First-principles data

the gas-phase ligand exchange MoF6 + SiH2I2 → MoF5I + SiH2FI; transition-state theory with Eckart tunneling on PW6B95-D3(BJ)//ωB97X-D3(BJ) (remark: not checked against measurements); log₁₀ of the rate coefficient in cm³ molecule⁻¹ s⁻¹ at 100 °C in the high-pressure limit: -26.2; log₁₀ of the rate coefficient in cm³ molecule⁻¹ s⁻¹ at 200 °C in the high-pressure limit: -23.8; log₁₀ of the rate coefficient in cm³ molecule⁻¹ s⁻¹ at 300 °C in the high-pressure limit: -22.2; log₁₀ of the rate coefficient in cm³ molecule⁻¹ s⁻¹ at 400 °C in the high-pressure limit: -21.1
α-cristobalite SiO2(101) (4.9 single silanols per nm²) with adsorbed TaCl5, associative (non-dissociative) adsorption at 0.61 nm⁻²; HSE06-D3//r2SCAN+rVV10 (remark: the same calculation in r2SCAN+rVV10 missed its lab check); ΔE_ads (negative means binding): -1.23 eV
surface reaction Al(C2H5)3Br* + TiBr3* → Al(C2H5)2Br* + Ti(C2H5)Br3* on the Al-terminated γ-TiAl(110) surface; harmonic transition-state theory on RPBE//rev-vdW-DF2 (remark: may include the slab's own magnetism); 200 °C forward rate constant per site at unit coverages, log10(k/s⁻¹): 4.0; 300 °C forward rate constant per site at unit coverages, log10(k/s⁻¹): 5.3; 400 °C forward rate constant per site at unit coverages, log10(k/s⁻¹): 6.2
reaction Ta(N(CH3)2)(NH)* + H* → Ta(NH)* + HN(CH3)2* on N-terminated ε-TaN(10-11); r2SCAN+rVV10//rev-vdW-DF2 (remark: the same calculation in rev-vdW-DF2 missed its lab check; the saddle is only one stage's, and another may be higher; DFT didn't follow the whole path); reaction barrier referenced to the separately adsorbed reactants: 2.26 eV
bare Ru(0001) surface, full inhibitor layer of butyltrihydroxysilane (bound by Si(nBu)(OH)3 → SiC4H11O3* + ½ H2), 5.1 molecules per nm² in a 1.57 nm² surface cell; r2SCAN+rVV10 (remark: some protons have moved); ⟨d(O–Ru)⟩ for bonds to the surface: 2.19 Å; mean charge of a molecule's largest adsorbed fragment from Bader analysis: -0.58 e; change in the cell's dipole moment from the uninhibited surface (positive if its positive end points outward): 1.47 e Å
pristine Ta(110), ordered monolayer of the thiol C8H18S (R-SH → RS* + ½ H2, R = octyl), areal density 5.21 nm⁻², 2-molecule supercell; BEEF-vdW on rev-vdW-DF2 geometries (remark: this kind of calculation missed its lab check; such changes were mostly too negative); work function difference (coated minus uncoated): -2.52 eV
ZnInGaO4 [R3m], Be on In's site, ordered model, charge -1, Be relaxed off the site; DFT-PBEsol (remark: its small supercell probably lowers the symmetry); distance r(Be–O) to the 3 nearest O atoms adjacent to Be or to its site before relaxation: 1.65 Å; Be–O stretching force constant for the 3 nearest O atoms among the neighbors of Be and of its initial site: 5.0 eV/Å²; d(Be–O) for the 4th–6th nearest O atoms among those neighbouring Be or its original site: 2.82 Å; k_stretch(Be–O) for the 4th–6th closest O to Be among those adjacent to it or to its initial site: -1.3 eV/Å²
hexagonal CdS, Cu_Cd center; DD-RSH-CAM (remark: a charge may not be stable; less sure for a partly filled d or f shell; a lower state may be missing; this method missed its lab check); E(0/−) - E_VBM: 2.30 eV; E_CBM - E(0/−): 0.51 eV; vs experiment: CdS (P63mc): defect level above the valence band = 1 eV (for Cu, acceptor, Cd site), defect level above the valence band = 1100 meV (for Cu, acceptor)
bare Cu(111) surface, reaction [C6H6N]* + TaCl5 → Cl* + [C6H6N]TaCl4 at a full inhibitor layer of aniline (bound by aniline → C6H6N* + ½ H2; 5.4 per nm²), 1.48 nm² surface unit cell, gas-phase pressure of 10 Pa; transition-state theory on rev-vdW-DF2//r2SCAN+rVV10 (remark: not checked against measurements; a lower path may exist; an inhibitor lifts off the surface, over an unknown barrier; from a constrained structure, not a true saddle; the top may be a constrained point on the way into the layer; with estimated vibrations); log10 of the rate constant from the adsorbed state in s⁻¹ at 400 °C: -35.2
Σ33 (225)[1-10] symmetric tilt grain boundary in bcc Mo; LAK + Landauer transport (remark: the same calculation in r2SCAN missed its lab check); resistance-area product: 0.776 fΩ m²; average electron reflection coefficient: 47.5 %; Landauer conductance per unit area: 0.6120 ×10¹⁵ S/m²
Si(111), with one H on each top Si atom, after replacing 0.9 H per nm² by I, 1.15 nm² cell; r2SCAN+rVV10 (remark: from a provisional projection); average back-bond ICOHP to Si before surface modification (bonds that stay intact, surface Si that receives 1 added I): -5.55 eV; avg. ICOHP (Si–Si back bonds, intact), after modification, surface Si bound to 1 added I: -5.55 eV
GaN, Ni_Ga center, charge 0, spin 3/2, about C3v symmetry, nucleus: N with 1 Ni at 1.95 Å and 3 Ga at 1.95 Å, 1.95 Å from the atom with the most spin, mean of 4 alike; r2SCAN on HSE06 geometries; ¹⁴N quadrupole coupling constant e²qQ/h: 0.15 MHz; net spin within the atom's Voronoi cell: 0.229 electrons